DFT results

trigonal LuGeTe₃ [P3̄1m]; r2SCAN+D3(BJ); electron effective mass: 0.43 mₑ
tetragonal ScSnTe [P4/nmm], +0.5% isotropic strain within the (001) plane; PBEsol; average volume per atom: 24.4 Å3/atom